DFT results

Task: estimate the r²SCAN, from the optical spectrum result for tetragonal Nb4N5 [I4/m].
Answer: ħω_p (Drude) 5.05 eV

Task: estimate the r²SCAN result for orthorhombic In2Mg2Li [Cmcm].
Answer: magnetic moment 0.0 Bohr magnetons per atom

Task: estimate the a calculation of effective masses (r²SCAN on HSE06's structure, without spin-orbit coupling) result for Tl2TeO3 [P63].
Answer: averaged hole mass from the r2SCAN meta-GGA 0.82 m_0, electron effective mass for density of states calculations 1.78 m_0, lightest principal electron mass 0.88 m_0, electron effective mass in the heaviest direction 0.89 m_0, CB to CB+1 separation ΔE at the CBM k-point 0.58 eV and density of states effective mass of holes m_dh 0.83 m_0

Q: What does r²SCAN+rVV10 give for orthorhombic CuCs3TeS9 [Cmce]?
A: The ρ_calc is 3.57 g/cm3, the energy relative to the most stable decomposition products is -5 meV/atom and the atomisation energy per atom is 3.26 eV/atom.